Calculated properties

r²SCAN gives SrCa2Ga (Pnma) an average partial charge on strontium by Bader partitioning of 1.10 e, an average partial charge on calcium by Bader partitioning of 1.04 e and an average partial charge on gallium by Bader partitioning of -3.18 e.

r²SCAN predicts that V4FeRh (P4/mmm) has an average partial charge on vanadium by Bader partitioning of 0.52 e, an average partial charge on iron by Bader partitioning of -0.83 e and an average partial charge on rhodium by Bader partitioning of -1.25 e.

r²SCAN predicts that Mn2Fe (No. 8) has an average partial charge on manganese by Bader partitioning of 0.12 e and an average partial charge on iron by Bader partitioning of -0.24 e.

r²SCAN gives Bi14CrO24 (No. 1) an average partial charge on bismuth by Bader partitioning of 1.92 e, an average partial charge on chromium by Bader partitioning of 2.15 e and an average partial charge on oxygen by Bader partitioning of -1.21 e.

r²SCAN gives Ba2AgZn3 (No. 8) an average partial charge on barium by Bader partitioning of 1.13 e, an average partial charge on silver by Bader partitioning of -0.78 e and an average partial charge on zinc by Bader partitioning of -0.49 e.

r²SCAN gives HfZrO (No. 156) an average partial charge on zirconium by Bader partitioning of 1.09 e and an average partial charge on oxygen by Bader partitioning of -1.51 e.

r²SCAN gives MgAu2Zn5 (No. 71) an average partial charge on magnesium by Bader partitioning of 1.60 e, an average partial charge on gold by Bader partitioning of -1.35 e and an average partial charge on zinc by Bader partitioning of 0.22 e.

r²SCAN predicts that Mg2Pt5ZnB2 (No. 127) has an average partial charge on magnesium by Bader partitioning of 1.67 e, an average partial charge on platinum by Bader partitioning of -0.85 e, an average partial charge on zinc by Bader partitioning of 0.53 e and an average partial charge on boron by Bader partitioning of 0.20 e.

r2SCAN+rVV10 predicts that La6RuBr10 (P-1) has an average partial charge on lanthanum by Bader partitioning of 1.63 e, an average partial charge on ruthenium by Bader partitioning of -2.36 e and an average partial charge on bromine by Bader partitioning of -0.74 e.

r²SCAN gives LiSrP3O9 (No. 2) an average partial charge on lithium by Bader partitioning of 0.92 e, an average partial charge on strontium by Bader partitioning of 1.72 e, an average partial charge on phosphorus by Bader partitioning of 3.87 e and an average partial charge on oxygen by Bader partitioning of -1.58 e.

r²SCAN predicts that Co3Ru (No. 194) has an average partial charge on cobalt by Bader partitioning of 0.10 e and an average partial charge on ruthenium by Bader partitioning of -0.31 e.

r2SCAN+U predicts that Ti2TaO6 (No. 102) has an average partial charge on titanium by Bader partitioning of 2.27 e, an average partial charge on tantalum by Bader partitioning of 3.05 e and an average partial charge on oxygen by Bader partitioning of -1.27 e.

r²SCAN gives Cs3Y2(NH2)9 (R-3c) an average partial charge on cesium by Bader partitioning of 0.83 e, an average partial charge on yttrium by Bader partitioning of 2.22 e, an average partial charge on nitrogen by Bader partitioning of -1.39 e and an average partial charge on hydrogen by Bader partitioning of 0.31 e.

r2SCAN+rVV10 predicts that CaSb2P (No. 99) has an average partial charge on calcium by Bader partitioning of 1.45 e, an average partial charge on antimony by Bader partitioning of -0.08 e and an average partial charge on phosphorus by Bader partitioning of -1.29 e.

r²SCAN predicts that Ag9Au2Sn (No. 123) has an average partial charge on silver by Bader partitioning of 0.05 e, an average partial charge on gold by Bader partitioning of -0.37 e and an average partial charge on tin by Bader partitioning of 0.31 e.

r²SCAN gives SrAu2Ga2 (P4/nmm) an average partial charge on strontium by Bader partitioning of 1.45 e, an average partial charge on gold by Bader partitioning of -1.06 e and an average partial charge on gallium by Bader partitioning of 0.34 e.